First-principles data

DFT-PBEsol run on 4H-carborundum, B–vacancy complex (B_{Si}–V_{Si}), in the lowest form on its migration path (remark: a rival form or path lies close; the pair may not be bound; not checked against measurements) finished: relaxation volume of the defect with charge -2, electron chemical potential at the VBM = -4.2 Å³, relaxation volume at charge -2, Fermi level at the bottom of the conduction band = -4.6 Å³